Calculated properties

Formula	Symmetry	Case	Functional	Remark	Result
Hf2PSe	R3m	-	HSE06	-	density of states within about 0.2 eV of the Fermi level 0.481 states/eV per atom; mean Fermi velocity 5.730 10⁵ m/s
Ti4MoCo3	P4/mmm	-	vdW-DF-C09	-	density of states within about 0.2 eV of the Fermi level 0.922 states/eV per atom
Pt5PdGe2Si (010)	Amm2	22.8 Å slab	HSE06	-	density of states within about 0.2 eV of the Fermi level 0.173 states/eV per atom
Y2TeSe (11-20)	P6_3/mmc	8.2 Å slab	HSE06	-	density of states within about 0.2 eV of the Fermi level 0.506 states/eV per atom
BaPt4Si4	I4/m	-	PBEsol	-	density of states within about 0.2 eV of the Fermi level 0.286 states/eV per atom
Au4InGa2 (10-11)	R-3m	7.3 Å slab	r2SCAN+SOC	-	density of states within about 0.2 eV of the Fermi level 0.369 states/eV per atom
Ti5Co3Al2 (110)	P4/mmm	6.1 Å slab	r²SCAN	doubtful	density of states within about 0.2 eV of the Fermi level 0.631 states/eV per atom; spin polarisation near the Fermi level 11.25 %; largest spin moment on one atom 1.492 μB
Sn3Se4	R-3m	2D sheet, 2L	r2SCAN+rVV10	doubtful	density of states within about 0.2 eV of the Fermi level 0.413 states/eV per atom
La4Sc	-	(110)-cut slab, roughly 8 Å in thickness, corresponding to a {100} face of the cubic parent	PBEsol	-	density of states within about 0.2 eV of the Fermi level 1.771 states/eV per atom
Mg3AuAg2	-	(101) film, about 9 Å thick ({310} on the underlying cubic axes), with Li for the outermost Ag	TM	-	density of states within about 0.2 eV of the Fermi level 0.409 states/eV per atom
Zr4CN3	P4/mmm	(110) surface, 9.2 Å film	HSEsol	-	density of states within about 0.2 eV of the Fermi level 0.213 states/eV per atom
CoSn4	I41/acd	(001) surface, 17.3 Å film	r2SCAN+rVV10	doubtful	density of states within about 0.2 eV of the Fermi level 0.474 states/eV per atom
Nb2CuC MAX phase	-	-	r2SCAN+SOC	-	density of states within about 0.2 eV of the Fermi level 0.644 states/eV per atom
MgTiAu4 (110)	P4/mmm	4.8 Å slab	HSE06	-	density of states within about 0.2 eV of the Fermi level 0.688 states/eV per atom
ZrAuIn (11-20)	P6_3mc	11.4 Å slab	r2SCAN+SOC	-	density of states within about 0.2 eV of the Fermi level 0.751 states/eV per atom
MnAl2Ge (001)	Cmcm	3.9 Å slab	HSE12	-	density of states within about 0.2 eV of the Fermi level 0.477 states/eV per atom; spin polarisation near the Fermi level 6.41 %; largest spin moment on one atom 3.537 μB
Cu4MnTe4 (001)	I-42m	5.9 Å slab	BEEF-vdW	-	density of states within about 0.2 eV of the Fermi level 0.607 states/eV per atom; spin polarisation near the Fermi level 39.03 %; largest spin moment on one atom 3.615 μB
CrRh4	-	(110)-cut slab, roughly 13 Å in thickness, a {210} face of the cubic parent, outermost rhodium substituted with cobalt	PBEsol	-	density of states within about 0.2 eV of the Fermi level 1.421 states/eV per atom; spin polarisation near the Fermi level 3.09 %; largest spin moment on one atom 1.737 μB
MgMnRhPt	F-43m	(110) surface, 8.6 Å film	HSE06	-	density of states within about 0.2 eV of the Fermi level 0.250 states/eV per atom; spin polarisation near the Fermi level -19.90 %; largest spin moment on one atom 4.395 μB
Y2AsSb	-	(11-20)-cut slab, roughly 8 angstroms thick, using the ordered phase's crystallographic axes	PBEsol	-	density of states within about 0.2 eV of the Fermi level 0.150 states/eV per atom
Zr2TiSe3Te3	Cm	sheet, 2 layers	MS0	-	density of states within about 0.2 eV of the Fermi level 0.192 states/eV per atom
Pd2Al	Pnma	(001) surface, 3.9 Å film	mTASK	doubtful	density of states within about 0.2 eV of the Fermi level 0.389 states/eV per atom
MnFe3 (110)	P4/mmm	7.8 Å slab	GAM	-	density of states within about 0.2 eV of the Fermi level 1.216 states/eV per atom; spin polarisation near the Fermi level -50.25 %; largest spin moment on one atom 3.498 μB
ScTe (110)	P4/nmm	14.1 Å slab	BEEF-vdW	-	density of states within about 0.2 eV of the Fermi level 0.661 states/eV per atom